Compound & Space group & System & Theory & Remark & Result \\
\hline
bare Ir(111) & - & surface Ir atom (bonded to 9 Ir, and to Cl of the adsorbate; 0.1 Å above the adsorbate-free surface's top heavy atom; one of 2 alike) beside intact adsorbed InCl3, coverage 0.98 per nm² & PBEsol ΔSCF on r2SCAN+rVV10 geometries & its lab check passed, but had no case like this; at best metastable, as a reacted form is lower & binding energy of the Ir 4f7/2 photoemission line (zero at the Fermi level, calibrated using one measured line) 60.62 eV; Ir 4f7/2 core-level shift with respect to the substrate line -0.19 eV \\
clean (100) surface of TiN & - & C atom (bonded to H, 2 C and Mg; one of 6 alike) of intact adsorbed MgCp2, 0.86 nm⁻² coverage & RPBE ΔSCF on r2SCAN+rVV10 geometries & not checked against measurements; partly dissociated, with a bond stretched by over 18%; the hole is probably overscreened in this small cell; a charge-transfer final state, so the main line may lie higher & core-level C 1s binding-energy shift (relative to C bonded to H, 2 C and Mg in gaseous MgCp2, after adding the adsorbate-free surface's work function) -1.95 eV \\
Be at the Σ9 symmetric tilt boundary with GB plane (114) and tilt axis [1-10] in bcc Mo & - & solute coverage of one atom per 0.84 nm² & DFT-r2SCAN & not checked against measurements & surface segregation energy from a substitutional site in bulk Mo, solute at its most stable site on either fracture surface (negative if bound) -1.52 eV \\
the transition state of the gas-phase abstraction Rh(EtCp)(chd) + Br → Rh(cyclo[CH2CHCHCHCHCH])(EtCp) + HBr & - & doublet path; chd: 1,3-cyclohexadiene & ωB97X-D3(BJ) & - & unsigned imaginary frequency ν_i 807 1/cm; Hirshfeld group charge Q of the atoms originating from the first reactant 0.26 e; summed atomic spin populations Σρ_spin of the reactant 1 fragment 0.73 \\
C–SiI bond scission in cyclo[CH(SiI)CHCHCHCH]* giving (Cp)* + SiI* on Ni/Si-terminated NiSi(010) (lattice axes b < a < c) & - & - & rev-vdW-DF2 & - & r(Si···C) of the scissile bond in the transition structure 2.62 Å; rigid-slab imaginary frequency at the first-order saddle point, given as a positive number 256 1/cm; net Bader charge of the adsorbate at the transition state -1.10 e; zero-point energy correction to the forward activation energy -0.06 eV \\
the reaction dmap* → CH3N(CH3)CH2C(CH3)O* + H* on Al-terminated Ni2Al3(10-11) & - & dmap: 1-dimethylamino-2-propoxide & harmonic transition-state theory on optB88-vdW//rev-vdW-DF2 & the same calculation in rev-vdW-DF2 missed its lab check on barriers; the barrier may be too low, as DFT didn't follow the whole path & log₁₀ of the forward rate constant k_f (s⁻¹) at 200 °C -1.7; log₁₀ of the forward rate constant k_f (s⁻¹) at 300 °C 1.0; log₁₀ of the forward rate constant k_f (s⁻¹) at 400 °C 2.9; log10 of the site-normalized backward rate constant in s⁻¹ at unit coverages, 300 °C -1.2 \\
IrO2 & P42/mnm & Cl migration by the interstitial mechanism, at rest Cl takes a site of O and pushes that atom out, in the fastest direction, along [001] & r2SCAN+rVV10 + harmonic transition-state theory on rescaled r2SCAN geometries and vibrations & not checked against measurements; one saddle of the network is mostly a move of host atoms, with an assumed prefactor; an unconverged hop may be higher; a lower path may have been missed; most of the impurity would be trapped at vacancies, so a measured diffusivity would be lower; reaching this path from the most stable site may cost more & log₁₀[D(100 °C)/(m² s⁻¹)] -13.9; log₁₀[D(400 °C)/(m² s⁻¹)] -11.1; log₁₀[D(800 °C)/(m² s⁻¹)] -9.8; Arrhenius activation energy E_a of diffusion at 400 °C 0.46 eV; log₁₀ of the diffusivity prefactor in m²/s at 400 °C -7.6 \\
amorphous In-Ga oxide (In:Ga = 1:5) & - & Ga atom (bonded to 4 O at 1.85 to 1.89 Å), defect-free, quenched sample 5 & LAK on r2SCAN geometries & such values missed their lab check; a learned potential made the glass & NQCC C_Q for Ga-71 13.3 MHz \\
interstitially incorporated Sn in amorphous Ti35Al15N50 & - & relaxation started from the biggest holes in the network, averaged over sites & DFT-r2SCAN & not checked against measurements; a learned potential made the glass & solution energy relative to bulk Sn 1.84 eV \\
α-cristobalite SiO2(101) surface with 4.9 single silanol groups per nm² & - & Ni atom (in a molecule with no bond to the surface; bonded to 4 O) of intact adsorbed Ni(acac)2, 0.61 nm⁻² coverage & r2SCAN ΔSCF on r2SCAN+rVV10 geometries & its lab check passed, but had no case like this; its calibration, in a metal, may not carry over; functionals disagree widely; less sure for a transition metal in a compound & binding energy E_b of the nickel 2p3/2 level with respect to the vacuum level of the surface without adsorbates (calibrated to one measured line) 860.56 eV \\
cleavage of Si(SiH3)(OH)2-H at the Si-H bond by HF2⁻ in the presence of NH4⁺ in aqueous solution, as a model of silicon & - & extra explicit H2O: 3, etchant: 1 mol/L, preassociated, mechanism: associative & PBE0-D3(BJ)/SMD//B3LYP-D4 & this method missed its lab check; the change with temperature is unreliable & log10 of the reaction rate per bond in 1/s from the Eyring equation at 80 °C with the preassociated etchant complex at 1 M 3.0 \\
HfZrO4 & Pc & Ta replacing Hf paired with a vacancy on the O sublattice (Ta_Hf–V_O), polar orthorhombic phase, Hf and Zr in alternate (001) planes, charge -2, spin 1/2, on the O site with 1 Hf and 2 Zr at a mean 2.11 Å, about C1 symmetry, nucleus: Ta with 5 O at 2.04 to 2.38 Å and 1 Zr at 2.83 Å, part of the defect and with the most spin & DFT-HSE06 & transition-metal guests' couplings missed their lab check; much of the isotropic part may be the PAW potential's error; the PAW potential made test molecules' isotropic parts too large; the orbital term is left out, and may be large; the isotropic part lacks core polarization; in a test radical the isotropic part was over 25% off the all-electron value & tantalum-181 hyperfine A-tensor principal value closest to zero -10.1 MHz; intermediate-magnitude principal value of the ¹⁸¹Ta hyperfine coupling tensor -112 MHz; principal ¹⁸¹Ta hyperfine coupling constant (largest in magnitude) -168 MHz \\
C_Si defect near the polar-face SiO2/4H-SiC interface & - & 1.3 Å into amorphous SiO2 from interface 2 (C face, (000-1), of 4H-SiC), site bonded to 4 O & TASK & one site in one model; includes a wider rearrangement of the stack; involves a charge that breaks a bond of the interface's own; the same calculation in HSE06 missed its lab check & effective correlation energy U_eff at charge state -1 0.66 eV \\
an α-In2Se3-type monolayer of GaInSe3 (Se-Ga-Se-In-Se from the bottom) & - & relaxed from a polar start, fourfold metal below and sixfold above & DFT-PBEsol & not checked against measurements & energy of the valence band top measured from the vacuum level above -6.151 eV; conduction band edge E_c relative to the vacuum level on the upper side -5.724 eV \\
monoclinic HfO2 & - & N replacing O paired with the Li interstitial (N_O–Li_i), charge -1, spin 1/2, on the O site with 4 Hf at a mean 2.20 Å, about C1 symmetry, nucleus: Hf with 6 O at 2.07 to 2.30 Å, 1 N at 2.16 Å and 1 Li at 2.68 Å, 3.34 Å from the atom with the most spin & DD-PBE0 on HSE06 geometries & this charge is never the stable one & atomic spin population (Voronoi partitioning) 0.115 electrons \\
monoclinic-phase HfO2 (P21/c) with 1.56% of anion sites occupied by Se & - & unstrained Hf32O63Se supercell & DFT-PBEsol & not checked against measurements & smallest of the three pseudocubic lattice parameters 5.107 Å; intermediate axis length of the pseudocubic unit cell 5.218 Å; length of the longest pseudocubic cell edge 5.245 Å \\
a Ge dangling bond (backed by two Ge and one O) near the interface of SiO2 on Ge(001) & - & 0.6 Å into the Ge from interface 1, total charge 0, reaction: Ge• + HF → Ge-F + H & r2SCAN+rVV10 & one path at one site in one model; not checked against measurements & total-energy change from separated reactants to separated products 0.87 eV \\
TaB2 & P6/mmm & Ge diffusing by the vacancy mechanism, Ta-site substitutional–vacancy pair, vacancy also on the Ta site & DFT-r2SCAN & not checked against measurements; the ideal crystal is unstable in this method & solute–vacancy binding enthalpy at 0 K (positive when the pair is bound) 0.21 eV \\
SiO2-covered Si3N4 & - & N dangling bond (backed by two Si) with Se in place of the N (charge 0; 5.6 Å into the amorphous Si3N4 from the interface; nearest its centre are Se at 0.0 Å, Si at 2.2 Å and Si at 2.2 Å) in a stack & PBEsol on HSE06 geometries & atoms' shifts narrowly missed their lab check; one small model of the interface & initial-state N 1s binding energy shift due to the defect, for a single atom 3.7 Å from the defect centre 0.05 eV \\
reaction RuCl* → Ru* + Cl* on Ru/Si-terminated CsCl-type RuSi(110) precovered with 14.4 Si per nm² & - & cell cross-section 0.97 nm^2 & harmonic transition-state theory on RPBE//rev-vdW-DF2 & the surface itself rearranges & log10 of the site-normalized backward rate constant in s⁻¹ at unit coverages, 300 °C 8.9 \\
perovskite-type SrTiO3 in which calcium replaces 1 of the strontium atoms and hafnium replaces 1 of the titanium atoms in 8 formula units & - & one SQS supercell relaxed to zero stress, P1 symmetry, pseudocubic a ≤ b ≤ c & r2SCAN+rVV10 & not checked against measurements; the perovskite cell's tilts and polarity may come from its cation order; omits the quantum motion that keeps real SrTiO3 non-polar; includes local shifts around the defects & average a-axis polar displacement of titanium atoms 0.057 Å; average polar displacement of Ti along b 0.044 Å; site-averaged Ti polar displacement δ_c 0.074 Å \\
bare MgO(100) & - & band of the umbrella of CH3 bonded to Mg and Si (one mode per cell) at the reacting site after the step SiMe3(NMe2) → SiMe3* + NMe2*, 1.4 nm² cell & rev-vdW-DF2 & not checked against measurements; the product may have lower forms & IR intensity per cell from the dynamic dipole normal to the surface 2.4 km/mol \\
a-Ga-Zn-O (cation ratio Ga:Zn = 1:5) & - & O atom (bonded to 5 Zn; 3.92 Å from the defect) at interstitial H (charge -1; as H on metal; nearest metals Zn at 1.8 Å, Zn at 1.8 Å, Zn at 2.6 Å, Zn at 2.8 Å and Zn at 2.8 Å) & LAK on r2SCAN geometries & such values missed their lab check; a learned potential made the glass; usually not the lowest form at this charge & ¹⁷O quadrupole coupling constant (C_Q) 2.51 MHz \\
a-Ga-Zn-O (cation ratio Ga:Zn = 5:1) & - & O atom (neighbours Ga at 1.88 Å (which has 5 O), Ga at 1.91 Å (3 O), Ga at 1.99 Å (6 O); 3.51 Å from the defect) at an O vacancy holding one H (charge 0; as H on metal; the missing O was bonded to 3 Ga; nearest metals Ga at 2.0 Å, Ga at 2.0 Å, Ga at 2.1 Å, Ga at 3.2 Å and Ga at 3.4 Å) & DFT-r2SCAN & a learned potential made the glass; it may ionize in a larger cell; this form is never the stable one in HSE06 & atomic s spin population ρ_s in the PAW sphere 0.011 electrons; atomic p spin population (PAW sphere) 0.040 electrons \\
the reaction CH3OH* → CH2OH* + H* on Ru(10-15) precovered with 2.2 tmm per nm² & - & 1.35 nm² cell, tmm: trimethylenemethane & harmonic transition-state theory on r2SCAN+rVV10//rev-vdW-DF2 & the same calculation in rev-vdW-DF2 missed its lab check on clean surfaces' barriers; the layer rearranges into a lower form than its reference; the layer has a lower arrangement that the search missed; the barrier may be far too high, as the path may not begin at the reactant's lowest pose; counts from the reactant's rearranged layer; the top may be too high, as its layer is in a higher form than the reactant's; the search may have missed a lower arrangement of the layer & log₁₀ of the forward rate constant k_f (s⁻¹) at 200 °C 6.2; log₁₀ of the forward rate constant k_f (s⁻¹) at 300 °C 7.2; log₁₀ of the forward rate constant k_f (s⁻¹) at 400 °C 7.8; log10 of the site-normalized backward rate constant in s⁻¹ at unit coverages, 300 °C 3.0 \\
zincite (ZnO) & - & Br interstitial (Br_i), at the global minimum of its migration energy profile & DFT-PBEsol & a rival form or path lies close; not checked against measurements & relaxation volume in charge state -1 with the Fermi level at the valence band maximum 23.1 Å³; defect relaxation volume in charge state -1 at E_F = E_CBM 21.6 Å³ \\
C & Fd-3m & O on C's site next to a vacancy of C, net spin 1 μB at charge +1 and 2 μB at charge 0 & r2SCAN + one-dimensional multiphonon theory with HSE06 coupling & may be a broken-symmetry spin state; from an extrapolated curve; other routes probably dominate; such values missed their lab check badly, and real capture can be far faster & direct nonradiative multiphonon hole capture cross section at T = 300 K, initial charge state 0 2.4e-24 cm² \\
amorphous InGaZnO4 with 6.9 OH groups/nm² & - & N atom (in C12H29N3Ta; bonded to 2 C and Ta, and to Ga of the surface) of the adsorbed product of the step O-H* + Ta(NtBu)(NEt2)3 → O-Ta(NtBu)(NEt2)2* + HNEt2, 0.86 nm⁻² coverage & PBEsol ΔSCF on r2SCAN+rVV10 geometries & not checked against measurements; one small patch, and a learned potential made the glass; the surface is metastable, as it has a lower form; the product may have lower forms & ΔBE(N 1s) relative to N coordinated to 2 C and one Ta in gaseous Ta(NtBu)(NEt2)3 0.41 eV \\
wurtzite GaN & - & Na replacing Ga (Na_Ga), charge +1, C3v symmetry, local vibrational mode: the highest of 3, 2-fold degenerate, in a phonon gap & RPBE at r2SCAN's lattice & its lab check passed, but had no case like this; the ground state's spin is unsure & harmonic vibrational frequency 483 1/cm \\
clean (110) surface of RuAl & - & etch step CF4(g) → CF3 (on 2 Ru) + F (on 1 Al and 1 Ru) (CF4 breaking its C-F bond), 1.00 nm^2 surface supercell & transition-state theory on RPBE//r2SCAN+rVV10 & not checked against measurements; its electronic state is in doubt; r2SCAN+rVV10's magnetism here may be an artefact & log10 of the rate per empty site in s⁻¹ for gas-phase reactant at 1 Torr crossing the barrier at 25 °C -25.2; log10 of the rate per empty site in s⁻¹ for gas-phase reactant at 1 Torr crossing the barrier at 250 °C -12.7; log10 of the rate per empty site in s⁻¹ for gas-phase reactant at 1 Torr crossing the barrier at 600 °C -5.7 \\
diamond cubic Si & Fd-3m & Se on Si's site next to interstitial Ni, charge +1, spin 1/2, about Cs symmetry, nucleus: Ni with 5 Si at 2.31 to 2.41 Å and 1 Se at 2.43 Å, part of the defect, 4.6 Å from the atom with the most spin & DD-PBE0 on HSE06 geometries & transition-metal guests' couplings missed their lab check; probably depends on the cell's size & isotropic ⁶¹Ni hyperfine interaction -162 MHz; ⁶¹Ni anisotropic hyperfine interaction constant b (A_∥ = a + 2b) 3.17 MHz \\
a-Ga-Zn-O (cation ratio Ga:Zn = 1:1) & - & O atom (bonded to 2 Ga and 1 Zn; 3.16 Å from the defect) at an O vacancy (charge +2; the missing O was bonded to 2 Ga and 1 Zn; nearest metals Zn at 2.5 Å, Ga at 2.9 Å, Ga at 2.9 Å, Zn at 2.9 Å and Ga at 3.1 Å) & HSE06 on r2SCAN geometries & such values missed their lab check; a learned potential made the glass; includes a lasting rearrangement of the glass & ¹⁷O quadrupole coupling constant (C_Q) 5.59 MHz \\